DFT results

Cr2Ni13 (P-1), neutral nickel vacancy defect (VNi) (site 7 of 7), 30-atom host supercell | HSE06 hybrid DFT | electronic DOS in a window of about ±0.4 eV centered on the Fermi energy 0.302 states/eV per atom | electron spin polarization in an energy window around EF 1.06 % | net spin magnetisation per cell 33.92 μB | maximum site-projected spin moment 3.208 μB